{"compound": "calcium metavanadate", "space_group": "C2/m, #12", "method": "r²SCAN+rVV10", "magnetic moment per atom [μB/atom]": 0.00}
{"compound": "F7NiSc", "space_group": "P21, #4", "method": "r²SCAN+U", "magnetic moment per atom [μB/atom]": 0.00}